Computed values

Crystal & Space group & Case & Theory & Remark & Result \\
\hline
amorphous phase of In-Ga-Zn-O with 1:3:2 cation stoichiometry & - & O atom (bonded to 1 Ga and 2 Zn; 3.04 Å from the defect) at an O vacancy with one H 3.8 Å away (charge -1; as H on metal; the missing O was bonded to 3 Ga; the metals nearest to the vacant site are Ga at 1.4 Å, In at 2.1 Å, Zn at 2.4 Å, Ga at 3.3 Å and Ga at 3.4 Å) & r²SCAN & such values missed their lab check; a learned potential made the glass; metals trap two of the electrons, and in HSE06 such forms are almost never as stable as charge +1 & quadrupole coupling C_Q of ¹⁷O 5.26 MHz; field-gradient asymmetry η 0.77 \\
Ir(111) + 1/4 ML O (fcc hollows, 2×2) & - & band of the C-H stretch of CH bonded to two C and Pt (3 modes per cell) at the reacting site after the step Pt(MeCp)Me3 → C9H15Pt* + H* (Pt(MeCp)Me3 dissociates at a C-H bond of the ring's methyl), lateral cell size 1.0 nm² & PBEsol & such values missed their lab check in r2SCAN+rVV10; the product may have lower forms & harmonic wavenumber (intensity-weighted mean) 3150 cm-1 \\
O adsorbed on Ru(10$\bar{1}$1) & - & 10 O adatoms per cell (15.1 nm⁻²), the most weakly bound one in its preferred site while the rest remain adsorbed & rev-vdW-DF2 & - & height of O above the clean surface's top atoms 1.49 Å; distance from O to the nearest Ru 1.92 Å; distance from O to the nearest other O of the layer 2.53 Å \\
OH-terminated α-Al$_{2}$O$_{3}$(0001) with 15.3 bridging OH nm⁻² & - & band of the symmetric Si-C stretch of CH3 bonded to Si (one mode per cell) at the reacting site after the step O-H* + O-SiMe2(NMe2)* → (O)2SiMe2* + HNMe2 (earlier: SiMe2(NMe2)2 binds at O-H and loses NMe2 as HNMe2), lateral cell size 1.4 nm² & PBEsol & not checked against measurements; the product may have lower forms; rough, from few k-points & infrared intensity (per cell, summed over both in-plane directions) 7.0 km/mol \\
amorphous GaZnO_x (Ga/Zn = 5/1) & - & O atom (bonded to 3 Ga; 2.60 Å from the defect) (the higher in coupling of 2 such) at an O vacancy with one H 2.4 Å away (charge -1; as H on metal; the missing O was bonded to 2 Ga and 1 Zn; the metals nearest to the vacant site are Ga at 1.5 Å, Zn at 1.7 Å, Ga at 2.1 Å, Ga at 2.6 Å and Ga at 2.9 Å) & LAK on r²SCAN geometries & such values missed their lab check; a learned potential made the glass; metals trap two of the electrons & quadrupole coupling C_Q of ¹⁷O 5.91 MHz \\
reaction CuI* → Cu* + I* on Al-terminated θ-CuAl2(001) precovered with 6.8 I per nm² & - & simulation cell of 1.46 nm² in the surface plane & harmonic transition-state theory on rev-vdW-DF2 & this method missed its lab check on clean surfaces' barriers; the surface itself rearranges; an adsorbed atom has sunk below the surface; an adsorbed state may be short-lived; the saddle has no imaginary mode on a rigid slab; the saddle is mainly another motion than the bond's breaking; may be too fast, as any rise to the separated fragments isn't counted; a reactant or product has no intact minimum & log10 of the backward rate constant in s⁻¹ (300 °C, per site at unit coverages) 10.6 \\
individual Al adatom on a bare ($\bar{1}$11)-oriented monoclinic HfO$_{2}$ substrate & - & - & PBEsol & the same calculation in r2SCAN+rVV10 missed its lab check on metal adatoms & adsorption energy from the free atom (negative if bound) -2.489 eV \\
zinc-blende BP & F-43m & interstitial N, charge -1, no free-carrier scattering, 1e20 defects/cm³ & r²SCAN + T-matrix and Boltzmann transport & this method missed its lab check on dopants that give free carriers; may not be converged in the phonon mesh; rough, as an atom is too loosely held to be harmonic & lattice thermal conductivity at 200 K 412 W/(m K); lattice thermal conductivity at 400 K 189 W/(m K); lattice thermal conductivity at 600 K 129 W/(m K) \\